Simulation summary

| Formula | Symmetry | System | Functional | Remark | Result |
|---|---|---|---|---|---|
| Na2ZnH2Te | Pmmn | - | r²SCAN+rVV10 | - | calculated band gap 2.70 eV |
| Cu2Au7 | P-31m | neutral Cu vacancy | r2SCAN | - | change of the net moment by a vacancy 0.00 μB |
| MgAlTe₂I(105) slab | I-42d, no. 122 | - | r²SCAN+rVV10 | - | surface energy 0.48 J/m2 |
| La₃NiBi(001) slab | Pnma, no. 62 | no spin | r2SCAN | - | work function 2.40 eV |
| YNi₆Ge₆(11-22) slab | P6/mmm, no. 191 | slab: large | learned potential, on a structure that it relaxed and DFT didn't | - | adsorption energy of H by a learned potential, on a structure that it relaxed and DFT didn't -0.16 eV; adsorption energy of S by a learned potential, on a structure that it relaxed and DFT didn't -1.74 eV; adsorption energy of H less that of S by a learned potential, on a structure that it relaxed and DFT didn't 1.58 eV |
| CaYAlSi | Amm2 | - | PBEsol | - | volume 23.7 Å³/atom |
| Rb₄Dy₃BiO₈ | P6₃/mmc, no. 194 | - | HSE06 | 4f moments left out | net moment 0.00 μB/atom |
| Au₂Ti₄N₃ | P-3m1, no. 164 | - | PBEsol | - | density 9.79 g/cm³; energy above competing phases 22 meV/atom; states at Fermi level 0.50 per eV per atom |